Sr2MnMoN4 (strontium manganese molybdenum nitride) (Pmmn)
functional: r²SCAN
mean Mn spin magnetic moment including the spin polarization it induces: 4.87 μB

Pd-Zn-Al compound Pd5ZnAl6 (P2/m)
functional: r²SCAN
imaginary part of the interband dielectric function at 0.5 eV: 60
imaginary part of the interband dielectric function at 0.75 eV: 27
imaginary part of the interband dielectric function at 1 eV: 13
imaginary part of the interband dielectric function at 1.25 eV: 7.7
imaginary part of the interband dielectric function at 1.5 eV: 5.6
imaginary part of the interband dielectric function at 2 eV: 11

ZrNbO4 (zirconium niobium oxide) (P21/c)
functional: r²SCAN
heat of formation: -3.2 eV per atom

A-site-ordered perovskite HoCu3Mn4O12
functional: r²SCAN+U
remark: 4f levels left out
theoretical band gap of the insulating spin channel: 2.02 eV

C10H8CoN2O6V2 (P-1)
functional: r²SCAN+rVV10
C11: 44.3 GPa
C12: 17.8 GPa
C13: 34.6 GPa
C22: 39.9 GPa
C23: 12.8 GPa
C33: 81.7 GPa

Zr-Co-Pt compound Zr2Co2Pt (P4/mbm)
functional: r²SCAN
heat of formation: -0.5 eV per atom

SrCuAuSi2 (strontium copper gold silicide) (I-4m2)
functional: r²SCAN
N_4d(EF) of Sr in states/(eV·Sr atom): 0.28
N_3d(EF) of Cu in states/(eV·Cu atom): 0.12
N_5d(EF) of Au in states/(eV·Au atom): 0.11
N_3p(EF) of Si in states/(eV·Si atom): 0.36

Ta4GeSiC2 (P-6m2)
functional: r²SCAN
bulk resistivity times mean free path along the axis where the product is largest: 16.6 ×10⁻¹⁶ Ω m²